Computed values

compound	symmetry	case	method	remark	result	experiment
delafossite AgAlO$_{2}$	No. 166	copper replacing aluminum (Cu$_{\mathrm{Al}}$), 1 in every 7 substituted	DFT (PBEsol)	-	net spin moment of the cell 2 μB; largest spin moment on one atom 0.825 μB	-
In$_{5}$CPN$_{3}$	No. 8	-	DFT (PBEsol)	doubtful: the cells may differ in a second way, such as a distortion that only some of them made, so their differences needn't come from the stated change	volume 15.2 Å³ per atom	-
NbSe$_{2}$IBr	No. 2	-	HSE12s	-	computed smallest direct gap 1.802 eV	-
Ba3MgO	Pm-3m	Li substituting for Mg, 1 in 8	r2SCAN meta-GGA	-	density of states within about 0.4 eV of the Fermi level 0.860 states/eV per atom	-
ZrNb2N3	R32	neutral Zr-on-Nb antisite (site 2 of 2), 48-atom cell	vdW-DF-cx	-	density of states within about 0.4 eV of the Fermi level 0.342 states/eV per atom	-
CuPt-ordered In$_{2}$PAs	No. 160	gallium replacing indium (Ga$_{\mathrm{In}}$) (next to 3 As and 1 P), 1 in every 14 substituted	MACE-MPA-0 (machine-learned potential)	-	substitution energy -0.26 eV	-
Lu$_{2}$Ge$_{2}$O$_{7}$	No. 12	sulfur replacing oxygen (S$_{\mathrm{O}}$) (site 3 of 3), 1 in every 21 substituted	DFT (PBEsol)	-	substitution energy 3.00 eV	-
Ga$_{2}$AsSb	No. 31	(100) face, film thickness 4.2 Å	HSE06 hybrid DFT	-	mean distance to the nearest neighbour 2.463 Å; distance between the film's outermost nuclei 3.022 Å; shortest distance between two atoms 2.401 Å	-
Ni$_{2}$Pd$_{4}$AgBi	No. 123	-	r2SCAN meta-GGA	-	density 11.62 g/cm³; mean distance to the nearest neighbour 2.775 Å; lattice constant a 5.604 Å; lattice constant c 3.912 Å; mean distance from Pd to its 12 nearest neighbours 2.790 Å; mean distance from Ni to its 12 nearest neighbours 2.790 Å	-
MgSc4Zr	P4/mmm	(101) surface, 12.4 Å film	HSE06 hybrid DFT	doubtful: it includes the strain energy of another functional's geometry	surface energy 1.34 J/m²	-
4H-SiC	-	-	HSE06 hybrid DFT	-	computed widest gap near the Fermi level 3.196 eV; computed gap between filled and empty levels 3.196 eV	band gap = 3.23 eV (4H, indirect)
Ag$_{2}$GaS$_{3}$	No. 9	(010) face, film thickness 17.9 Å	r2SCAN-L	-	density of states within about 0.2 eV of the Fermi level 0.673 states/eV per atom	-